Formula & Space group & Case & Method & Result \\
\hline
dysprosium nickel silicide (DyNi4Si) & Cmmm & partner: Cu(001) & r2SCAN+rVV10 & work of adhesion to Cu(001) by r2SCAN+rVV10 3.34 J/m²; wetting ratio with Cu(001) by r2SCAN+rVV10 0.82 \\
KZr2N3 & P-3m1 & partner: Cu(001) & r2SCAN+rVV10 & work of adhesion to Cu(001) by r2SCAN+rVV10 0.74 J/m²; wetting ratio with Cu(001) by r2SCAN+rVV10 0.18; energy of the interface with Cu(001) by r2SCAN+rVV10 2.30 J/m² \\
TaIr6Ga & Fm-3m & partner: Cu(001), face: (1 0 0) & r2SCAN+rVV10 & work of adhesion to Cu(001) by r2SCAN+rVV10 4.67 J/m² \\